Computed values

Calculations on Sc2ZrIr3 in Cmmm with DFT-r2SCAN yield an interband part of Im ε(ω) at a photon energy of 0.5 eV of 37, an interband part of Im ε(ω) at a photon energy of 0.75 eV of 32, an interband part of Im ε(ω) at a photon energy of 1 eV of 27, an interband part of Im ε(ω) at a photon energy of 1.25 eV of 30, an interband part of Im ε(ω) at a photon energy of 1.5 eV of 29 and an interband part of Im ε(ω) at a photon energy of 2 eV of 15.

Calculations on Sc6Ru5Ag in Immm with DFT-r2SCAN yield an interband part of Im ε(ω) at a photon energy of 0.5 eV of 54, an interband part of Im ε(ω) at a photon energy of 0.75 eV of 28, an interband part of Im ε(ω) at a photon energy of 1 eV of 24, an interband part of Im ε(ω) at a photon energy of 1.25 eV of 18, an interband part of Im ε(ω) at a photon energy of 1.5 eV of 14 and an interband part of Im ε(ω) at a photon energy of 2 eV of 14.

With DFT-r2SCAN, we obtain for Ta3C2 in P-3m1 an interband part of Im ε(ω) at a photon energy of 0.5 eV of 84, an interband part of Im ε(ω) at a photon energy of 0.75 eV of 53, an interband part of Im ε(ω) at a photon energy of 1 eV of 39, an interband part of Im ε(ω) at a photon energy of 1.25 eV of 30, an interband part of Im ε(ω) at a photon energy of 1.5 eV of 28 and an interband part of Im ε(ω) at a photon energy of 2 eV of 25.

With DFT-r2SCAN, we obtain for YIr6Si4 in P-6m2 an interband part of Im ε(ω) at a photon energy of 0.5 eV of 37, an interband part of Im ε(ω) at a photon energy of 0.75 eV of 34, an interband part of Im ε(ω) at a photon energy of 1 eV of 23, an interband part of Im ε(ω) at a photon energy of 1.25 eV of 18, an interband part of Im ε(ω) at a photon energy of 1.5 eV of 22 and an interband part of Im ε(ω) at a photon energy of 2 eV of 20.

Calculations on Cr2FeB2 in Immm with DFT-r2SCAN yield an interband part of Im ε(ω) at a photon energy of 0.5 eV of 69, an interband part of Im ε(ω) at a photon energy of 0.75 eV of 49, an interband part of Im ε(ω) at a photon energy of 1 eV of 38, an interband part of Im ε(ω) at a photon energy of 1.25 eV of 30, an interband part of Im ε(ω) at a photon energy of 1.5 eV of 29 and an interband part of Im ε(ω) at a photon energy of 2 eV of 26.

With DFT-r2SCAN, we obtain for Y4Au3Ge in Pmm2 an interband part of Im ε(ω) at a photon energy of 3 eV of 6.8 and an interband part of Im ε(ω) at a photon energy of 5 eV of 8.4.

With DFT-r2SCAN, we obtain for Mg2AuGa3 in Pmm2 an interband part of Im ε(ω) at a photon energy of 3 eV of 14 and an interband part of Im ε(ω) at a photon energy of 5 eV of 3.6.

Calculations on CrRh7 in Fm-3m with DFT-r2SCAN yield an interband part of Im ε(ω) at a photon energy of 3 eV of 16 and an interband part of Im ε(ω) at a photon energy of 5 eV of 5.2.